{"formula": "InGaZnO4", "sg": "P2/m", "case": "W_In–Zn_Ga center, Ga and Zn ordered in rows, charge 0, spin 1, on the In site with 6 O at a mean 2.19 Å, about Cs symmetry, nucleus: Zn with 4 O at 1.93 to 2.05 Å, 3.56 Å from the atom with the most spin, mean of 2 alike", "xc": "r²SCAN on HSE06 geometries", "remark": "sensitive to the k-mesh; the isotropic part lacks core polarization", "⁶⁷Zn isotropic hyperfine interaction A_iso [MHz]": 3.01, "axial hyperfine parameter b(⁶⁷Zn) (where A∥ = a + 2b) [MHz]": 0.17}
{"formula": "Al", "sg": "Fm-3m", "case": "diffusion of interstitial S, at the highest saddle for diffusion in three dimensions, S next to 6 Al, host Al displaced off the lattice sites", "xc": "r2SCAN meta-GGA", "d_min(S-Al) [Å]": 2.20, "off-centre distance of sulfur from the closest ideal aluminum site (vacated) [Å]": 1.41, "sulfur hopping distance [Å]": 1.27}